DFT results

| Crystal | Case | Method | Remark | ⁷¹Ga QCC (C_Q) [MHz] |
|---|---|---|---|---|
| InGaZnO4 in the amorphous phase | Ga atom (bonded to 5 O; to 4 O without the defect; 2.82 Å from the defect) at an O vacancy holding two H (charge +2; as one H on metal and a hydroxyl; the missing O was bonded to 2 In, 1 Ga and 1 Zn; nearest metals Ga at 2.0 Å, In at 2.2 Å, Zn at 2.5 Å, In at 2.5 Å and Zn at 3.2 Å) | LAK on r2SCAN geometries | such values missed their lab check; a learned potential made the glass | 21.4 |